Computed values

Crystal & Symmetry & Case & Functional & Remark & Result \\
\hline
trigonal VTaCSe₂ & P3m1 & - & rev-vdW-DF2 & doubtful: it includes the strain energy of another functional's geometry & E_form -0.77 eV/atom \\
hexagonal LuGa₂ & P6/mmm & - & HSE06 & - & Debye characteristic temperature from elastic data 307.1 K \\
rhombohedral HfSTe & R-3m & at 8 GPa & rev-vdW-DF2 & - & calculated VBM–CBM gap 0.00 eV \\
Ag2Bi2ZrO4Se2 & I4/mmm & - & rev-vdW-DF2 & - & cell volume per atom 16.6 Å³ per atom \\
tetragonal Pb₂TeSe & P4/mmm & - & PBEsol & - & cell volume per atom 27.8 Å³ per atom \\
Co5Ni3 & Cmmm & - & r²SCAN & - & cell volume per atom 10.6 Å³ per atom \\
YNiAl4Ga2 & R-3m & - & PET-OMat-S (machine-learned potential) & - & G_Hill 31.13 GPa; Young's modulus (Voigt–Reuss–Hill average) 82.08 GPa; elastic stiffness constant C11 122.8 GPa; elastic stiffness constant C12 56.58 GPa; elastic stiffness constant C13 53.56 GPa; elastic stiffness constant C33 106.2 GPa \\
monoclinic CaIn₂I₄ & C2/m & - & HSE06 & - & calculated VBM–CBM gap 2.91 eV \\